First-principles data

NiMn2F6 (P42/mnm)
functional: DFT (r2SCAN)
net magnetic moment μ: 0.00 μB/atom

Pt4SbSe3 (P-42m, #111)
functional: DFT (r2SCAN)
net magnetic moment μ: 0.00 μB/atom

Pt3Mo (Pmmm, #47)
functional: DFT (r2SCAN)
net magnetic moment μ: 0.00 μB/atom

layered lithium iron(III) oxide (R-3m, #166)
functional: hybrid DFT (HSE06)
net magnetic moment μ: 1.25 μB/atom

K3MnAs2 (Ibam)
functional: DFT (r2SCAN)
net magnetic moment μ: 0.67 μB/atom

Sn3Lu2Ge (P21/m, #11)
functional: DFT (r2SCAN)
net magnetic moment μ: 0.00 μB/atom

VAg5S4Br2 (Amm2, #38)
functional: DFT (r2SCAN)
net magnetic moment μ: 0.00 μB/atom

TiGeSe3 (Pnma, #62)
functional: r2SCAN+D4
net magnetic moment μ: 0.00 μB/atom

Hg2OF2 (C2/m, #12)
functional: DFT (r2SCAN)
net magnetic moment μ: 0.00 μB/atom

AlBaLiAs2 (I-4m2, #119)
functional: DFT (r2SCAN)
net magnetic moment μ: 0.00 μB/atom

copper germanium telluride (Cc, #9)
functional: r2SCAN+rVV10
net magnetic moment μ: 0.00 μB/atom

RbFe2Se3 (Cmcm)
functional: DFT (r2SCAN)
net magnetic moment μ: 0.00 μB/atom